First-principles data

Within WC, rhombohedral AlInN2 (#166) is found to have a mean electron mass of 0.16 m_e.
Within r2SCAN+rVV10, tetragonal Pb2HfTiO6 (#123) (remark: doubtful) is found to have a mean electron mass of 0.78 m_e.
Within DFT (r2SCAN), tetragonal Sc5In2N7 (#139) (under biaxial strain of +2% in the (110) plane, other dimensions fixed) is found to have a mean electron mass of 0.31 m_e.
PtGeO2 (P4mm) was studied in DFT (r2SCAN) (remark: doubtful), where its mean electron mass equals 0.42 m_e.
Within DFT (LDA), orthorhombic WMo3Te8 (#25) (remark: doubtful) is found to have a mean electron mass of 0.48 m_e.
Within mBJ, corundum-type In2O3 (#167) (+3% [0001] uniaxial strain) is found to have a mean electron mass of 0.28 m_e. In experiments on unstrained In2O3 (Ia-3), the electron mass is 0.3 m_e (crystalline).
TiSiO4 (Ima2) (at 3 GPa) was studied in DFT (r2SCAN) (remark: doubtful), where its mean electron mass equals 6.62 m_e.
orthorhombic In2Al2AsSb3 (#25) (ε_biax = +1.6% in the (100) plane) was studied in DFT (r2SCAN) (remark: doubtful), where its mean electron mass equals 0.05 m_e.
Li3TaO4 (Pmn21) was studied in DFT (PBEsol), where its mean electron mass equals 0.67 m_e.
Within DFT (LDA), trigonal Sc2Ge2Te5 (#164) is found to have a mean electron mass of 0.51 m_e.
monoclinic Cd6S5Se (#8) was studied in GLLB-SC, where its mean electron mass equals 0.16 m_e.
tetragonal MgZnO2 (#115) (ε_biax = -1.2% in the (001) plane) was studied in optB88-vdW, where its mean electron mass equals 0.26 m_e.
rhombohedral Ga4Al3P3As4 (#160) was studied in DFT (PBE), where its mean electron mass equals 0.10 m_e.
yavapaiite-type BaSnP2O8 was studied in DFT (PBE), where its mean electron mass equals 0.69 m_e.
Within vdW-DF2, trigonal CdZn3S2Se2 (#156) is found to have a mean electron mass of 0.08 m_e.
Within DFT (LDA), monoclinic Ge8S3Se4Te (#6) is found to have a mean electron mass of 0.23 m_e.
SnPtS4 (P2/m) was studied in r2SCAN+rVV10, where its mean electron mass equals 0.51 m_e.
tetragonal Pb2TiSnO6 (#123) was studied in DFT (LDA), where its mean electron mass equals 0.28 m_e.
orthorhombic Ta2O5 (#59) (-1.5% [001] uniaxial strain) was studied in DFT (PBEsol), where its mean electron mass equals 0.40 m_e.
AgBr (F-43m) (+0.5% biaxial strain in the (001) plane) was studied in GFN1-xTB (tight binding), where its mean electron mass equals 0.67 m_e. As measured, unstrained AgBr (Fm-3m) has an electron mass of 0.287 m_e (polaron).
Within DFT (PBE), monoclinic Cd4Zn2Se3Te3 (#8) (-3.6% strain along the [010] axis, no transverse cell relaxation) is found to have a mean electron mass of 0.06 m_e.
tetragonal Ba2PbSn3O9 (#123) (at a pressure of 7.5 GPa) was studied in mBJ, where its mean electron mass equals 0.31 m_e.
Within GLLB-SC, hexagonal Ga2SeS (#187) (ε_biax = -1.2% in the (0001) plane) is found to have a mean electron mass of 0.60 m_e.
Within DFT (PBE), rhombohedral Al2PAs (#160) is found to have a mean electron mass of 0.33 m_e.